Compound	Space group	System	Theory	Result
Pb4Cd2O4BrCl3	P1	-	r2SCAN+rVV10	longest distance from O to its first shell of neighbours 2.346 Å
C11H6ClO3P	P-1	at 1.5 GPa	r2SCAN+D3(BJ)	longest distance from O to its first shell of neighbours 1.403 Å; change in volume -8.890 %
Sr3MoO6	P21/c	+1% biaxial strain in the (100) plane	r²SCAN	longest distance from O to its first shell of neighbours 1.947 Å; strain normal to the (100) plane -1.057 %
Cd4OS3	Pmn21	-1.5% uniaxial strain along [100]	HSE	longest distance from O to its first shell of neighbours 2.226 Å; mean transverse strain 0.540 %
Gd3RuO7	Cmcm	-1.5% biaxial strain in the (010) plane	GGA-PBEsol	longest distance from O to its first shell of neighbours 2.292 Å; strain normal to the (010) plane 1.442 %
CoIrSb2O8	P-1	-1.5% biaxial strain in the (010) plane	r²SCAN	longest distance from O to its first shell of neighbours 2.091 Å; strain normal to the (010) plane 1.187 %
C10HgMn2O10	P-1	+1.5% biaxial strain in the (010) plane	r2SCAN+rVV10	longest distance from O to its first shell of neighbours 1.148 Å; strain normal to the (010) plane -0.967 %
SiO2	Cc	+0.75% biaxial strain in the (001) plane	HSE	longest distance from O to its first shell of neighbours 1.610 Å
C14H14Cl2N2OZn	P-1	at 1 GPa	r2SCAN+D3(BJ)	longest distance from O to its first shell of neighbours 1.438 Å; change in volume -6.624 %
TeSe3O	P1	+3% uniaxial strain along [010]	GGA-PBEsol	longest distance from O to its first shell of neighbours 2.143 Å; mean transverse strain -0.426 %
BaTi2O5	C2/m	at 8 GPa	r²SCAN	longest distance from O to its first shell of neighbours 2.128 Å; change in volume -5.129 %
Sr2FeCuO4	C2/m	at 4.5 GPa	HSE	longest distance from O to its first shell of neighbours 1.861 Å; change in volume -6.455 %
Ba2LaIrO6	C2/m	+0.5% biaxial strain in the (001) plane	r²SCAN	longest distance from O to its first shell of neighbours 1.978 Å; strain normal to the (001) plane -0.608 %
brannerite-type ZnV2O6	-	-1% uniaxial strain along [001]	r²SCAN	longest distance from O to its first shell of neighbours 1.846 Å; mean transverse strain 0.152 %
LaY2O4	Cmcm	+0.75% biaxial strain in the (001) plane	r²SCAN	longest distance from O to its first shell of neighbours 2.589 Å; strain normal to the (001) plane -0.642 %
C7H6ClN3O4S2	P1	-	HSE06+D3	longest distance from O to its first shell of neighbours 1.427 Å
Sn3GeO8	Pmmm	+0.5% biaxial strain in the (010) plane	r²SCAN	longest distance from O to its first shell of neighbours 2.129 Å; strain normal to the (010) plane -0.205 %
SrHfO3	Cmcm	+1% uniaxial strain along [100]	HSE	longest distance from O to its first shell of neighbours 2.075 Å; mean transverse strain -0.196 %
ordered Ta1.5Nb0.5O5	Cm	+0.8% biaxial strain in the (001) plane	HSE	longest distance from O to its first shell of neighbours 2.184 Å; strain normal to the (001) plane -0.484 %
Lu4CO3	Cmmm	-1.5% biaxial strain in the (001) plane	r²SCAN	longest distance from O to its first shell of neighbours 2.399 Å; strain normal to the (001) plane 0.869 %
C4H8N2O3	P21	at 2 GPa	HSE06+D3	longest distance from O to its first shell of neighbours 1.260 Å; change in volume -7.030 %
CO2	Pbcn	at 3 GPa	HSE06+D3	longest distance from O to its first shell of neighbours 1.160 Å
CaCuO2	Cmmm	-3% biaxial strain in the (010) plane	r²SCAN	longest distance from O to its first shell of neighbours 1.934 Å; strain normal to the (010) plane 1.127 %
Sr2TeSeV4O16	C2/m	+1.5% uniaxial strain along [100]	r²SCAN	longest distance from O to its first shell of neighbours 1.764 Å; mean transverse strain -0.170 %
β-Li3TaO4	-	at 2.5 GPa	r²SCAN	longest distance from O to its first shell of neighbours 2.196 Å; change in volume -2.233 %
calcium ferrite-type CaAl2O4	Pnma	+3% biaxial strain in the (001) plane	r²SCAN	longest distance from O to its first shell of neighbours 2.065 Å; strain normal to the (001) plane -1.838 %
Li2O	Pnma	+0.75% uniaxial strain along [001]	HSE	longest distance from O to its first shell of neighbours 2.052 Å; mean transverse strain -0.136 %
LiY2RuO6	C2/m	at 20 GPa	HSE	longest distance from O to its first shell of neighbours 2.165 Å; change in volume -12.77 %
Sn3O4	P21/c	+1.5% uniaxial strain along [001]	r2SCAN+rVV10	longest distance from O to its first shell of neighbours 2.118 Å; mean transverse strain -0.608 %
thoreaulite (Ta2SnO6)	-	-4.5% biaxial strain in the (010) plane	HSE	longest distance from O to its first shell of neighbours 2.123 Å; strain normal to the (010) plane 3.785 %
BiNbO4	Cmc21	+0.75% biaxial strain in the (001) plane	HSE	longest distance from O to its first shell of neighbours 2.328 Å; strain normal to the (001) plane -0.556 %
CuO	Cmce	+0.5% uniaxial strain along [100]	r²SCAN	longest distance from O to its first shell of neighbours 1.965 Å; mean transverse strain -0.267 %